First-principles data

an O vacancy near the interface of amorphous Hf0.5Zr0.5O2 on amorphous SiO2, 1.9 Å into the amorphous SiO2 from interface 1, total charge 0, reaction: Si-Si + H2 → Si-H + H-Si | HISS (remark: one path at one site in one model; may include a change elsewhere in the stack; not checked against measurements) | relative energy of the initial state (zero: separated neutral site and H₂ gas molecule): 0.09 eV | apparent activation energy relative to the separated neutral site and gas-phase H₂: 3.03 eV | final-state energy relative to the isolated neutral site and gas-phase H₂: 0.59 eV
regular Si-N bond adjacent to the Si₃N₄/Si(001) interface, 1.8 Å into the amorphous Si3N4 from interface 1, total charge 0, reaction: among the atoms of Si-N + H2, a step that breaks H-H and forms Si-H, Si-H and N-H | HISS (remark: one path at one site in one model; not checked against measurements) | relative energy of the initial state (zero: separated neutral site and H₂ gas molecule): 0.22 eV | final-state energy relative to the isolated neutral site and gas-phase H₂: 1.28 eV
normal Si-Si bond near the interface between SiO₂ and Si₀.₇₅Ge₀.₂₅(001) strained to the Si lattice constant, 1.5 Å into the Si0.75Ge0.25 from interface 1, total charge 0, reaction: Si-Si + H2 → Si-H + H-Si | RPBE (remark: one path at one site in one model; not checked against measurements) | relative energy of the initial state (zero: separated neutral site and H₂ gas molecule): 1.42 eV | apparent activation energy relative to the separated neutral site and gas-phase H₂: 2.43 eV | final-state energy relative to the isolated neutral site and gas-phase H₂: 1.14 eV
O vacancy near the SiO₂/4H-SiC interface on the polar basal-plane faces, 2.6 Å into the amorphous SiO2 from interface 2, the C face, (000-1), of 4H-SiC against SiO2, total charge 0, reaction: Si-Si + H2 → Si-H + H-Si | r2SCAN+rVV10 (remark: one path at one site in one model; not checked against measurements) | relative energy of the initial state (zero: separated neutral site and H₂ gas molecule): -0.06 eV | apparent activation energy relative to the separated neutral site and gas-phase H₂: 1.97 eV | final-state energy relative to the isolated neutral site and gas-phase H₂: -1.31 eV